Calculated properties

We ran RPBE//rev-vdW-DF2 on the reaction CH3CCH* → CH2CCH* + H* on Ru/Si-terminated CsCl-type RuSi(110) (remark: not checked against measurements) and found that its Δ_rE for separately adsorbed species is 0.66 eV. When the reaction [C2H3O2]* + Ti(NMe2)4 → NMe2* + [C2H3O2]Ti(NMe2)3 (Ti(NMe2)4 = tetrakis(dimethylamido)titanium) at a full inhibitor layer of acetic acid (bound by AcOH + OH* → C2H3O2* + H2O; 3.4 per nm²) on amorphous SiO2 with 4.1 OH per nm² (1.45 nm² cell) is calculated with optB88-vdW//r2SCAN+rVV10 (remark: not checked against measurements; one patch of a glass that a learned potential made; the separated products may be too high; the slab has a lower form), the reaction energy including product desorption, relative to the separated reactants is -0.62 eV. When the reaction cyclo[C(CC)CCHCHCHCH]* → cyclo[C(CC)CCCHCHCH]* + H* on Ru(10-15) is calculated with rev-vdW-DF2 (remark: not checked against measurements), the Δ_rE for separately adsorbed species is 0.03 eV. When Ti(HI)NI2(a) → TiNI2(a) + HI(a), TiN(100), N/Ti termination is calculated with optB88-vdW//rev-vdW-DF2 (remark: this method puts whole depositions too far uphill; a bond is so stretched that an adsorbate may be little more than its pieces), the Δ_rE for separately adsorbed species is 0.09 eV. When BBB(ads) → B2(ads) + B(ads) on the Mo(321) surface is calculated with optB88-vdW//rev-vdW-DF2 (remark: not checked against measurements), the Δ_rE for separately adsorbed species is 0.60 eV. When the reaction Ta-N + HF → Ta-F + H-N of one molecule with one Ta-N bond in amorphous Ta3N5 (mean over 3 typical bonds) is calculated with r2SCAN+rVV10 (remark: this method missed its lab check on reaction energies; a learned potential made the glass; the search is unsure in glasses with a metal; many such bonds gave no path; at some sites the attacked bond doesn't fully break; at some sites the search may have missed a lower form), the Δ_rE relative to the infinitely separated molecule and glass, negative if exoergic is -0.17 eV. When SiH(CH3)2(ads) → Si(CH3)2(ads) + H(ads) on the Cu(111) surface is calculated with r2SCAN+rVV10//rev-vdW-DF2 (remark: not checked against measurements), the Δ_rE for separately adsorbed species is 0.10 eV. When the reaction CCCH2CH(O)O* + O* → CCCHCH(O)O* + OH* on W(110) is calculated with RPBE//rev-vdW-DF2 (remark: not checked against measurements), the Δ_rE for separately adsorbed species is 1.60 eV. We ran RPBE//rev-vdW-DF2 on H atom transfer from adsorbed C2H6 to the Al-terminated Al3Ta(110) surface, leaving C2H5* (remark: not checked against measurements) and found that its Δ_rE for separately adsorbed species is 0.74 eV. When RhCl(CO)2* dissociation to Rh(CO)2* + Cl* on O/Rh(111) with 9.9 O atoms/nm² (1.01 nm² cell) is calculated with rev-vdW-DF2 (remark: this method puts whole depositions too far uphill; the layer rearranges into a higher form than its reference, and a lower one may exist; the search may have missed a lower arrangement of the layer), the Δ_rE for separately adsorbed species is 0.54 eV. When the reaction SiH2Cl2 → SiH2Cl* + Cl* on buckled-dimer p(2×2) phase of the clean Si0.5Ge0.5 (100) face (1.22 nm² cell) is calculated with HSE06-D3(BJ)//r2SCAN+rVV10 (remark: not checked against measurements; one random arrangement of the alloy), the final-state energy with products adsorbed, relative to reactants at infinite separation is -2.00 eV. We ran optB88-vdW//r2SCAN+rVV10 on the reaction [C2H3O2]* + Hf(NMe2)4 → NMe2* + [C2H3O2]Hf(NMe2)3* (Hf(NMe2)4 = tetrakis(dimethylamido)hafnium) at a full inhibitor layer of acetic acid (bound by AcOH → C2H3O2* + H*; 3.2 per nm²), less one molecule per cell, on bare TiSi2(001) in the C54 phase (1.57 nm² cell) (remark: not checked against measurements; the slab has a lower form) and found that its final-state energy with products adsorbed, relative to reactants at infinite separation is -1.31 eV. We ran r2SCAN+rVV10//rev-vdW-DF2 on the reaction SiHF* → SiF* + H* on Si-terminated NbSi2(10-12) (remark: not checked against measurements; the surface itself rearranges) and found that its Δ_rE for separately adsorbed species is -0.45 eV. When the reaction CN* → C* + N* on Ni/Si-terminated NiSi(111) is calculated with r2SCAN+rVV10//rev-vdW-DF2 (remark: not checked against measurements; the surface itself rearranges), the Δ_rE for separately adsorbed species is -0.42 eV. We ran rev-vdW-DF2 on r2SCAN+rVV10 geometries on the reaction Hf-O + HF → Hf-F + H-O of one molecule with one Hf-O bond in a-HfO2 (at one 2.25 Å bond picked as typical, with the attacked Hf bonded to 7 O, and the leaving O to 4 Hf at angles of 94°, 102° and 125° to the bond) (remark: the same calculation in r2SCAN+rVV10 missed its lab check on reaction energies; a learned potential made the glass; other bonds change too; the search is unsure in glasses with a metal; the molecule splits at another bond first) and found that its Δ_rE relative to the infinitely separated molecule and glass, negative if exoergic is 0.10 eV. We ran RPBE//rev-vdW-DF2 on CH3CH2OH(ads) → CH2CH2OH(ads) + H(ads) on the Ir(111) surface (remark: not checked against measurements) and found that its Δ_rE for separately adsorbed species is 0.07 eV.